We ran HSE06 hybrid DFT on a neutral Ag-on-In antisite in Mg3AgIn (Pm-3m) (30-atom cell, from the pure elements) (remark: doubtful: it includes the strain energy of another functional's geometry) and found that its E_f is -0.37 eV.

We ran r2SCAN meta-GGA on neutral v_Sr in trigonal Li2SrSe2 (P-3m1) (30-atom cell, chemical potentials of the pure elements) and found that its E_f is 7.44 eV.

When K3ZnH5 (I4/mcm) is calculated with PET-OMAD-S (machine-learned potential), the heat of formation is -0.26 eV/atom.

When orthorhombic HfZr3NbN5 (Imm2) is calculated with SevenNet-l3i5 (machine-learned potential), the K0 is 264 GPa.

We ran PBEsol+DMFT on a neutral Cr interstitial in TaCr3S8 (R-3m) (24-atom cell) and found that its highest long-lived on-site d-electron moment in the paramagnetic (PM) phase is 3.074 Bohr magnetons and its max. d-shell μ_inst is 3.314 Bohr magnetons.

When neutral v_Si in tetragonal LaCo2SiP (I4mm) (25 atoms per supercell) is calculated with HSE06 hybrid DFT, the average DOS within approximately ±0.4 eV of the Fermi level is 0.322 states/eV per atom, the spin polarization near EF is 1.74 %, the net spin magnetic moment per cell is 12.04 Bohr magnetons and the maximum atom-resolved spin moment is 1.527 Bohr magnetons.

We ran r2SCAN meta-GGA on neutral Sc_Pd (site 3 of 3) in tetragonal Ba2ScPd4Sn3 (P-4m2) (30 atoms per supercell) and found that its average DOS within approximately ±0.4 eV of the Fermi level is 0.608 states/eV per atom.

We ran SCAN on D022 NbAl3 (I4/mmm) and found that its average DOS within approximately ±0.4 eV of the Fermi level is 0.159 states/eV per atom.